DFT results

crystal, space group, case, functional, result
SbGaCl6, R-3, -, r2SCAN, c33 63.40 GPa; c44 28.45 GPa; Hill-averaged Poisson ratio 0.233; polycrystalline P-wave velocity 4.042 km s⁻¹; transverse acoustic velocity vT in polycrystalline form 2.384 km s⁻¹; Debye characteristic temperature from elastic data 271.2 K
LaRuPb, P4/nmm, -, HSE06, c33 97.08 GPa; c44 11.37 GPa; Hill-averaged Poisson ratio 0.310
CsNa2TaSe4, I-42m, -, r2SCAN, c33 24.73 GPa; c44 5.65 GPa; Hill-averaged Poisson ratio 0.329; polycrystalline P-wave velocity 2.657 km s⁻¹; transverse acoustic velocity vT in polycrystalline form 1.341 km s⁻¹; Debye characteristic temperature from elastic data 139.1 K
hexagonal Ni3N, -, -, PBEsol, c33 318.7 GPa; c44 101.6 GPa; Hill-averaged Poisson ratio 0.338; polycrystalline P-wave velocity 6.414 km s⁻¹; transverse acoustic velocity vT in polycrystalline form 3.171 km s⁻¹; Debye characteristic temperature from elastic data 500.6 K
CuAl8, I4/mmm, -, PBEsol, c33 150.4 GPa; c44 48.22 GPa; Hill-averaged Poisson ratio 0.280; polycrystalline P-wave velocity 6.785 km s⁻¹; transverse acoustic velocity vT in polycrystalline form 3.753 km s⁻¹; Debye characteristic temperature from elastic data 499.2 K
La2Ni3MnGe4, P-4m2, -, PBEsol, c33 168.4 GPa; c44 69.43 GPa; largest on-site spin moment 2.803 μB; Hill-averaged Poisson ratio 0.300; polycrystalline P-wave velocity 4.874 km s⁻¹; transverse acoustic velocity vT in polycrystalline form 2.605 km s⁻¹
Mg4PdCu2, R-3m, -, PBEsol, c33 98.92 GPa; c44 32.34 GPa; Hill-averaged Poisson ratio 0.307; polycrystalline P-wave velocity 4.777 km s⁻¹; transverse acoustic velocity vT in polycrystalline form 2.520 km s⁻¹; Debye characteristic temperature from elastic data 326.2 K
V2Mn3Au, P63/mmc, on the lattice of Nb2Mn3Au, PBEsol, c33 261.1 GPa; c44 60.09 GPa; Hill-averaged Poisson ratio 0.311; polycrystalline P-wave velocity 5.125 km s⁻¹; transverse acoustic velocity vT in polycrystalline form 2.684 km s⁻¹; Debye characteristic temperature from elastic data 372.9 K